With r²SCAN+rVV10, we obtain for RbSeS (P-1, triclinic) an average surface energy of the equilibrium crystal shape of 0.23 J/m^2, a surface area fraction of the dominant form on the equilibrium crystal shape of 21 %, a flatness of the crystal's equilibrium form of 1.12, an elongation of the equilibrium crystal shape of 1.08, a sphericity Ψ of the equilibrium particle shape of 0.92 and an E_form (5 nm NP) of -0.730 eV/atom. Calculations on Ni3Ga2Ge (P-3m1) with r²SCAN yield a modulus of rigidity (G) of 39 GPa and a tensile modulus of 108 GPa. With r²SCAN+rVV10, we obtain for Tl2Cu2SnSe4 (Ibam, orthorhombic) an E_form of -0.4 eV/atom. With r²SCAN, we obtain for NaLi3Mg6W10N20 (Pmm2, orthorhombic) an E_form of -0.9 eV/atom. Calculations on Lu2BiO2 (P-3m1) with r²SCAN+rVV10 yield an incompressibility of 111 GPa. With r²SCAN, we obtain for Zn2SiO4-I an E_ST (hole) of 0.54 eV and an ε_STH − ε_VBM of 1.62 eV. Calculations on SrCdPF (P4/nmm, tetragonal) with r²SCAN+rVV10 yield a V/N of 20 Å³/atom. Calculations on Pb16PdZr3Ti12O48 (Pm, monoclinic) with r²SCANh yield a V/N of 13 Å³/atom. Calculations on TiTa2Sb(PO4)6 (R3, rhombohedral) with r²SCANh yield a calculated direct band gap of 2.47 eV, a bandgap calculated with spin–orbit coupling (SOC) of 2.46 eV, a mass density of 3.87 g/cm^3 and an E_hull (compound itself excluded from the hull) of 9 meV/atom. Calculations on TaNiPt (I4mm, tetragonal) with r²SCAN yield a V/N of 15 Å³/atom. With HSE, we obtain for KNdCuWO6 (P21/m) (remark: 4f moments left out) a maximum local magnetic moment of 0.76 μB, a net magnetization of 0.00 T and a ferromagnetic stabilization energy relative to the lowest competing magnetic order of -5 meV per magnetic atom. Calculations on Ga2Si2O7 (P21/c, monoclinic) with HSE yield a calculated direct band gap of 5.57 eV.